Q: What does DFT (PBE) give for Pb₂Ta₂Ca [P4/nmm, no. 129] (remark: doubtful: it includes the strain energy of another functional's geometry)?
A: The formation energy from the elements is 0.6 eV/atom.

Q: What does SevenNet-0 (machine-learned potential) give for In₆PAs₃Sb₂ [P3m1, no. 156] (+2.4% isotropic strain within the (0001) plane)?
A: The total energy per atom referenced to zero strain is 6.354 meV/atom and the mean biaxial stress (tension positive) is 1.693 GPa.